Experiment gives Si0.5Ge0.5 (alloy, amorphous) an optical gap of 1.45 eV (film, hydrogenated a-Si,Ge:H, about 50 at.% Ge, glow discharge, Tauc plot). We ran r²SCAN on a neutral Ge-on-Si antisite in SiGe [P63/mmc] (32-atom cell) and found that its calculated largest spacing between adjacent energy levels near the Fermi level is 0.580 eV and its calculated electronic gap between occupied and empty levels is 0.580 eV.